Calculations on a surface Ga atom (bonded to 3 N, and to C of the adsorbate; 0.1 Å above the adsorbate-free surface's top heavy atom) beside intact adsorbed CO on clean GaN(10-10) (coverage 1.01 × 10¹⁴ cm⁻²) with HSE06 ΔSCF on r²SCAN+rVV10 geometries (remark: its lab check passed, but had no case like this) yield a ΔE_B(Ga 2p3/2) relative to the substrate line of 0.44 eV.
Calculations on a surface Ga atom (bonded to 3 O, and to F of the adsorbate; 0.1 Å below the adsorbate-free surface's top heavy atom; Ga-O 1.80 to 1.88 Å, Ga-adsorbate F 1.89 Å) beside reacted HF (split into F (on Ga) and H (on O)) on bare β-Ga2O3(010) (coverage 0.73 per nm²) with HSE06 ΔSCF on r²SCAN+rVV10 geometries (remark: its lab check passed, but had no case like this; the surface is metastable, as it has a lower form; other products may be lower) yield a ΔE_B(Ga 2p3/2) relative to the substrate line of 1.10 eV.